Computed values

We ran scalar-relativistic r2SCAN on an isolated system of one neutral boron atom and one neutral bromine atom (unrestricted formalism, lowest electronic state obtained) and found that its number of unpaired electrons (n<sub>α</sub> − n<sub>β</sub>) at r = 0.4 Å is 2, its number of unpaired electrons (n<sub>α</sub> − n<sub>β</sub>) at r = 0.45 Å is 2, its number of unpaired electrons (n<sub>α</sub> − n<sub>β</sub>) at r = 0.5 Å is 2, its number of unpaired electrons (n<sub>α</sub> − n<sub>β</sub>) at r = 0.6 Å is 2, its number of unpaired electrons (n<sub>α</sub> − n<sub>β</sub>) at r = 0.7 Å is 2 and its number of unpaired electrons (n<sub>α</sub> − n<sub>β</sub>) at r = 0.8 Å is 0.00.
When an isolated system of one neutral argon atom and one neutral vanadium atom (unrestricted formalism, lowest electronic state obtained) is calculated with scalar-relativistic Hartree-Fock (remark: unlike r2SCAN's), the number of unpaired electrons (n<sub>α</sub> − n<sub>β</sub>) at r = 0.3 Å is 3, the number of unpaired electrons (n<sub>α</sub> − n<sub>β</sub>) at r = 1.3 Å is 3, the number of unpaired electrons (n<sub>α</sub> − n<sub>β</sub>) at r = 1.4 Å is 3, the number of unpaired electrons (n<sub>α</sub> − n<sub>β</sub>) at r = 1.5 Å is 3, the number of unpaired electrons (n<sub>α</sub> − n<sub>β</sub>) at r = 1.6 Å is 3 and the number of unpaired electrons (n<sub>α</sub> − n<sub>β</sub>) at r = 1.8 Å is 3.
When an isolated system of one neutral calcium atom and one neutral xenon atom (unrestricted formalism, lowest electronic state obtained) is calculated with scalar-relativistic r2SCAN, the number of unpaired electrons (n<sub>α</sub> − n<sub>β</sub>) at r = 0.25 Å is 2, the number of unpaired electrons (n<sub>α</sub> − n<sub>β</sub>) at r = 0.35 Å is 2, the number of unpaired electrons (n<sub>α</sub> − n<sub>β</sub>) at r = 0.4 Å is 2, the number of unpaired electrons (n<sub>α</sub> − n<sub>β</sub>) at r = 0.45 Å is 0.00, the number of unpaired electrons (n<sub>α</sub> − n<sub>β</sub>) at r = 0.5 Å is 0.00 and the number of unpaired electrons (n<sub>α</sub> − n<sub>β</sub>) at r = 0.6 Å is 0.00.
When an isolated pair of neutral O and Tl atoms (lowest electronic state found, spin-unrestricted) is calculated with scalar-relativistic r2SCAN, the number of unpaired electrons (n<sub>α</sub> − n<sub>β</sub>) at r = 0.2 Å is 1, the number of unpaired electrons (n<sub>α</sub> − n<sub>β</sub>) at r = 0.25 Å is 1, the number of unpaired electrons (n<sub>α</sub> − n<sub>β</sub>) at r = 0.3 Å is 1, the number of unpaired electrons (n<sub>α</sub> − n<sub>β</sub>) at r = 0.35 Å is 1, the number of unpaired electrons (n<sub>α</sub> − n<sub>β</sub>) at r = 0.4 Å is 1 and the number of unpaired electrons (n<sub>α</sub> − n<sub>β</sub>) at r = 0.45 Å is 1.
When an isolated system of one neutral copper atom and one neutral bismuth atom (unrestricted formalism, lowest electronic state obtained) is calculated with scalar-relativistic PBE0 (remark: unlike r2SCAN's), the number of unpaired electrons (n<sub>α</sub> − n<sub>β</sub>) at r = 0.35 Å is 4.
We ran scalar-relativistic r2SCAN on an isolated system of one neutral xenon atom and one neutral barium atom (unrestricted formalism, lowest electronic state obtained) and found that its number of unpaired electrons (n<sub>α</sub> − n<sub>β</sub>) at r = 0.9 Å is 4, its number of unpaired electrons (n<sub>α</sub> − n<sub>β</sub>) at r = 1 Å is 2, its number of unpaired electrons (n<sub>α</sub> − n<sub>β</sub>) at r = 1.1 Å is 0.00, its number of unpaired electrons (n<sub>α</sub> − n<sub>β</sub>) at r = 1.2 Å is 0.00, its number of unpaired electrons (n<sub>α</sub> − n<sub>β</sub>) at r = 1.3 Å is 0.00 and its number of unpaired electrons (n<sub>α</sub> − n<sub>β</sub>) at r = 1.4 Å is 2.
We ran scalar-relativistic r2SCAN on an isolated system of one neutral cobalt atom and one neutral rubidium atom (unrestricted formalism, lowest electronic state obtained) and found that its number of unpaired electrons (n<sub>α</sub> − n<sub>β</sub>) at r = 2.2 Å is 2 and its number of unpaired electrons (n<sub>α</sub> − n<sub>β</sub>) at r = 2.4 Å is 2.
When an isolated pair of neutral Sc and Tc atoms (lowest electronic state found, spin-unrestricted) is calculated with scalar-relativistic MP2 (remark: unlike r2SCAN's), the number of unpaired electrons (n<sub>α</sub> − n<sub>β</sub>) at r = 0.4 Å is 2, the number of unpaired electrons (n<sub>α</sub> − n<sub>β</sub>) at r = 1.6 Å is 0.00 and the number of unpaired electrons (n<sub>α</sub> − n<sub>β</sub>) at r = 2 Å is 0.00.
We ran scalar-relativistic r2SCAN on an isolated system of one neutral hydrogen atom and one neutral hafnium atom (unrestricted formalism, lowest electronic state obtained) (remark: spin-contaminated, so the true ground state's may differ) and found that its number of unpaired electrons (n<sub>α</sub> − n<sub>β</sub>) at r = 0.35 Å is 3, its number of unpaired electrons (n<sub>α</sub> − n<sub>β</sub>) at r = 0.4 Å is 3, its number of unpaired electrons (n<sub>α</sub> − n<sub>β</sub>) at r = 0.45 Å is 3, its number of unpaired electrons (n<sub>α</sub> − n<sub>β</sub>) at r = 0.9 Å is 1, its number of unpaired electrons (n<sub>α</sub> − n<sub>β</sub>) at r = 1 Å is 1 and its number of unpaired electrons (n<sub>α</sub> − n<sub>β</sub>) at r = 1.1 Å is 1.
When an isolated system of one neutral niobium atom and one neutral molybdenum atom (unrestricted formalism, lowest electronic state obtained) is calculated with scalar-relativistic PBE0 (remark: unlike r2SCAN's), the number of unpaired electrons (n<sub>α</sub> − n<sub>β</sub>) at r = 0.4 Å is 3.
We ran scalar-relativistic LDA on an isolated system of one neutral manganese atom and one neutral nickel atom (unrestricted formalism, lowest electronic state obtained) (remark: unlike r2SCAN's) and found that its number of unpaired electrons (n<sub>α</sub> − n<sub>β</sub>) at r = 0.8 Å is 1, its number of unpaired electrons (n<sub>α</sub> − n<sub>β</sub>) at r = 1.2 Å is 1 and its number of unpaired electrons (n<sub>α</sub> − n<sub>β</sub>) at r = 1.3 Å is 3.
We ran scalar-relativistic LDA on an isolated system of one neutral palladium atom and one neutral tellurium atom (unrestricted formalism, lowest electronic state obtained) (remark: unlike r2SCAN's) and found that its number of unpaired electrons (n<sub>α</sub> − n<sub>β</sub>) at r = 0.5 Å is 2.